Calculated properties

- trigonal Ga3PSb2 [P3m1], (11-20)-oriented surface, thickness t = 8.3 Å: r²SCAN electron affinity 3.98 eV